Calculated properties

- monoclinic CaY₃Pt₄Mg₂ (C2): PBEsol (remark: without LO-TO splitting) highest phonon wavenumber at q = 0 (without LO–TO splitting) 322 cm⁻¹